Computed values

[DFT-PBEsol] Be2Mg3Se3Te2 (R3m), at 4 GPa: density of states N(E) averaged over approximately E_F ± 0.2 eV = 0.085 states/eV per atom
[DFT (r2SCAN)] PdBaBN (P4/nmm): crystal density = 6.756 g/cm3, mean nearest-neighbour (NN) spacing = 1.979 Å, unit-cell parameter a = 4.051 Å, lattice parameter c = 8.046 Å, average of the 5 shortest interatomic distances from the Ba site = 2.872 Å
[SCAN] CS2 (P63/mmc), at 1.5 GPa (remark: doubtful: it includes the strain energy of another functional's geometry): H − H(P42/mnm) = 1463 meV/atom
[HSE06+D3] ScSb3Se4Te2 (Cm), -3% uniaxial strain along [010]: maximum first-shell Se–neighbour separation r_max = 3.294 Å
[hybrid DFT (HSE06)] SrSe2 (Pnnm): theoretical minimum vertical band gap = 2.596 eV
[PET-OMat-S (machine-learned potential)] SnIn2Co6Sb (P-6m2): lowest optical-branch frequency at the BZ center (negative for an imaginary mode) = 34.04 cm^-1
[hybrid DFT (HSE06)] AlGa4BAs6 (P3m1), +2% biaxial strain in the (11-20) plane, other dimensions held: mean nearest-neighbour (NN) spacing = 2.378 Å, minimum first-shell coordination distance d_min of Ga = 2.444 Å, maximum first-shell Ga–neighbour separation r_max = 2.503 Å
[DFT-PBEsol] IrRb2CsO4 (I-4m2): enthalpy of formation = -1.25 eV atom⁻¹
[r2SCAN+D3(BJ)] C6H4ClNO2 (P1), at 4 GPa: lowest optical-branch frequency at the BZ center (negative for an imaginary mode) = 95.93 cm^-1
[r2SCAN+rVV10] Pd2CeMgP2 (P-3m1): enthalpy of formation = -1.04 eV atom⁻¹
[rVV10] CrCa2O3I (P4/nmm) (remark: without LO-TO splitting): ω_max(Γ) = 691 cm^-1
[r2SCAN-L] Al4Ni3Ag (P-4m2) (remark: doubtful: it includes the strain energy of another functional's geometry): enthalpy of formation = -0.30 eV atom⁻¹
[SevenNet-l3i5 (machine-learned potential)] MnNb2Zr (P4/mmm), +1.5% uniaxial strain along [110]: energy relative to the unstrained structure = 0.897 meV/atom, uniaxial stress σ (positive in tension) = 1.081 GPa
[DFT-PBEsol] BiTaGa2O8 (Cmmm), at 6 GPa: polycrystalline shear modulus in the Voigt-Reuss-Hill approximation = 90.50 GPa, isotropic Young's modulus in the Voigt–Reuss–Hill (VRH) scheme = 239.2 GPa, Voigt-Reuss-Hill Poisson ratio ν_VRH = 0.321, polycrystalline P-wave velocity = 6.459 km/s, aggregate shear-wave velocity V_S = 3.315 km/s
[DD-r2SCANH] VNO2Cl6 (Cmmm): theoretical minimum vertical band gap = 2.064 eV
[hybrid DFT (HSE06)] MoCuO4 (Cmcm), +0.8% uniaxial strain along [100]: maximum first-shell O–neighbour separation r_max = 2.000 Å, ⟨ε_⊥⟩ = -0.301 %